Calculations on the Σ5 (210)[001] symmetric tilt grain boundary in CsCl-type IrAl with r2SCAN meta-GGA yield a radius of the largest interstitial hole, to the nearest nucleus of 2.13 Å. With r2SCAN meta-GGA, we obtain for Σ3 [1$\bar{1}$0]((55$\bar{7}$)/($\bar{1}$$\bar{1}$3)) asymmetric tilt GB of fcc Cu (remark: may depend on the cell's size) a radius of the largest interstitial hole, to the nearest nucleus of 1.92 Å. With r2SCAN meta-GGA, we obtain for the symmetric Σ25 (534) [11$\bar{2}$] tilt boundary in bcc iron (remark: r2SCAN probably overstates its magnetism) a radius of the largest interstitial hole, to the nearest nucleus of 1.86 Å. With r2SCAN meta-GGA, we obtain for the C11b MoSi$_{2}$ (101)[010] symmetric tilt grain boundary a radius of the largest interstitial hole, to the nearest nucleus of 2.15 Å. Calculations on the asymmetric 61.9° grain boundary (1 -5 5)/(-7 -1 1) (Σ17) in CsCl-type RuAl with r2SCAN meta-GGA (remark: a lower structure may exist) yield a radius of the largest interstitial hole, to the nearest nucleus of 2.12 Å. With r2SCAN meta-GGA, we obtain for the Σ41 (338)[1-10] symmetric tilt grain boundary in bcc Ta (remark: may depend on the cell's size) a radius of the largest interstitial hole, to the nearest nucleus of 2.18 Å. Calculations on the Σ13 (31-40) twin boundary in WC-type WC with r2SCAN meta-GGA yield a radius of the largest interstitial hole, to the nearest nucleus of 2.01 Å. Calculations on the Σ33 [1$\bar{1}$0] symmetrical tilt boundary on the (554) plane in b.c.c. niobium with r2SCAN meta-GGA yield a radius of the largest interstitial hole, to the nearest nucleus of 2.13 Å. With r2SCAN meta-GGA, we obtain for the bcc Mo Σ3[1$\bar{1}$0](33$\bar{2}$)/($\bar{1}$ $\bar{1}$ 14) ATGB a radius of the largest interstitial hole, to the nearest nucleus of 2.10 Å. Calculations on the Σ25 (430)[001] symmetric tilt grain boundary in bcc W with r2SCAN meta-GGA yield a radius of the largest interstitial hole, to the nearest nucleus of 2.04 Å. With r2SCAN meta-GGA, we obtain for the Σ57 (227)[1-10] symmetric tilt grain boundary in CsCl-type NiAl a radius of the largest interstitial hole, to the nearest nucleus of 2.04 Å. Calculations on the asymmetric 52.2° grain boundary (3 -4 0)/(2 -11 10) (Σ75) in fcc Ag with r2SCAN meta-GGA (remark: a lower structure may exist; may depend on the cell's size) yield a radius of the largest interstitial hole, to the nearest nucleus of 2.31 Å. With r2SCAN meta-GGA, we obtain for the Σ7 (111) twist grain boundary in diamond-cubic Si (remark: may depend on the cell's size) a radius of the largest interstitial hole, to the nearest nucleus of 2.59 Å. Calculations on the (10$\bar{1}$5) twin boundary in WC-type TaN with r2SCAN meta-GGA yield a radius of the largest interstitial hole, to the nearest nucleus of 2.15 Å. Calculations on the asymmetric 43.1° grain boundary (3 -15 5)/(13 -9 3) (Σ37) in fluorite CoSi2 with r2SCAN meta-GGA yield a radius of the largest interstitial hole, to the nearest nucleus of 2.36 Å. With r2SCAN meta-GGA, we obtain for the [$\bar{1}$11] symmetric tilt GB Σ21(541) of FCC rhodium (remark: a lower structure may exist) a radius of the largest interstitial hole, to the nearest nucleus of 2.16 Å.